[r2SCAN] Cs₄VSe₄ (P4̄3n, No. 218) (remark: the magnetic order is undecided): net spin moment = 0.03 μB per atom
[HSE06] In₂SeS (P2₁2₁2₁, No. 19): computed minimum direct band gap = 2.20 eV
[r2SCAN] W₆RuPt (Pm3̄, No. 200): ΔEf = 0.08 eV atom⁻¹
[r2SCAN] Y₈Ir₁₃Cu₃ (R3̄m, No. 166): ΔEf = -0.77 eV atom⁻¹
[r2SCAN] NaCdSb (Pbca, No. 61), (001) facet: surface energy γ = 0.35 J/m^2
[G0W0@r2SCAN] IrB (F-43m): computed G0W0 band gap to which the spectrum is shifted = 0.47 eV, computed Eg^G₀W₀ = 0.47 eV
[HSE06] RuIr2ZnGa2SnGe (Pnn2): computed minimum direct band gap = 0.29 eV
[r2SCAN] Fe₃Cu (Fm3̄m, No. 225), (100) facet: surface energy γ = 2.27 J/m^2